Computed values

Calculations on Ni6PtSn [P4/mmm] with r2SCAN meta-GGA (remark: doubtful: two programs disagree under PBEsol) yield an index of refraction at 589 nm of 2.253.

Calculations on MoNb3W4 [P4/mmm] (-3% uniaxial strain along [110]) with r2SCAN meta-GGA (remark: doubtful: two programs disagree under PBEsol) yield an index of refraction at 589 nm of 3.343 and an Im(ñ) at 589 nm of 3.535.

Calculations on Ni3SbSn2 [P4/mmm] with r2SCAN meta-GGA (remark: doubtful) yield an index of refraction at 589 nm of 3.009.

With r2SCAN meta-GGA, we obtain for Co4N [Pm-3m] an index of refraction at 589 nm of 2.472, an index of refraction at 193 nm of 1.844 and an Im(ñ) at 193 nm of 1.867.